[r2SCAN] Ba4SrIn5Sn [P-6m2]: 5d-projected local density of states at the Fermi level per eV per barium atom = 0.30, 4d-projected local density of states at the Fermi level per eV per strontium atom = 0.14, 5s-projected local density of states at the Fermi level per eV per indium atom = 0.020, 5p-projected local density of states at the Fermi level per eV per indium atom = 0.27, 5s-projected local density of states at the Fermi level per eV per tin atom = 0.005, 5p-projected local density of states at the Fermi level per eV per tin atom = 0.43
[r2SCAN] InRuSc3 [Fmmm]: real permittivity ε′ at 633 nm = 2.4, imaginary permittivity ε″ at 633 nm = 20
[r2SCAN] SrCuSn2 [Cmcm]: modulus of the copper nuclear quadrupole coupling e²Qq/h = 7.46 MHz, highest NQR transition frequency for Cu = 3.73 MHz
[HSE06] AgCu3Ni4O12 [Im-3]: calculated band gap in one spin channel = 2.11 eV